r2SCAN predicts that FeBi₂ScO₆ (C2/m) (on the lattice of RuBi2FeO6) has a total magnetic moment per atom of 0.25 μB/atom.
PBE+D3(BJ) predicts that WNbS₃Te (Pmm2) (+2.4% uniaxial strain along [001]) (remark: doubtful) has a DOS within ~0.4 eV of E_F of 0.442 states/eV per atom.
PET-MAD-S 1.6 (machine-learned potential) gives AlIn₃P₂As₂ (R3m) (+0.75% uniaxial strain along [1-100]) a V/N of 25.7 Å^3/atom.
LDA gives MoHf₃N₄ (Pmn2₁) a V/N of 11.0 Å^3/atom.